DFT results

r²SCAN+rVV10 gives a bilayer of WSiGeN4 (N-Si-N-W-N-Ge-N from the bottom) on WSiGeN4 (N-Ge-N-W-N-Si-N from the bottom) with its upper layer shifted 1/6 of the cell's long diagonal from AbBcBbA AbBcBbA stacking (sites lettered from the bottom, anions in capitals, AbBcBbA BcCaCcB is at 1/3) (remark: not checked against measurements) an energy relative to AbBcBbA BcCaCcB stacking of 42.84 meV per unit cell, an interlayer spacing between the facing atomic planes of 3.274 Å and an electrostatic potential step (vacuum above minus below) of 30.4 mV.
HSE06-D3(BJ) on r²SCAN+rVV10 geometries predicts that a bilayer of WSiGeN4 (N-Si-N-W-N-Ge-N from the bottom) on MoSi2N4 in AbBcBbA AbBcBbA stacking (bottom-up stacking notation, uppercase anions, strained into a commensurate 1×1 cell) (remark: not checked against measurements; sensitive to the layer spacing, which this method didn't relax) has an energy relative to AbBcBbA BcCaCcB stacking of 94.11 meV per unit cell.